Simulation summary

Ba2ZrPbO6 [P4/mmm], N substituting for O (next to 2 Pb), 1 in 24 / PBE / M_tot per cell 1 Bohr magnetons / largest local spin magnetic moment μ_spin 0.591 Bohr magnetons
ScInNb2O8 [#3], neutral F at an interstitial site, 24-atom cell / PBEsol / M_tot per cell 1 Bohr magnetons / largest local spin magnetic moment μ_spin 0.339 Bohr magnetons
InGa3P4 [#160], neutral vacancy on the Ga sublattice (site 3 of 3), 32-atom cell / SCAN (remark: doubtful: the moment doesn't fit the electron count, so bands are partly filled on this k-mesh) / M_tot per cell 1.517 Bohr magnetons / largest local spin magnetic moment μ_spin 0.216 Bohr magnetons
Ba2TiSnO6 [#38], neutral vacancy on the Ba sublattice, 30-atom cell / PBE (remark: doubtful: the moment doesn't fit the electron count, so bands are partly filled on this k-mesh) / M_tot per cell 1.812 Bohr magnetons / largest local spin magnetic moment μ_spin 0.099 Bohr magnetons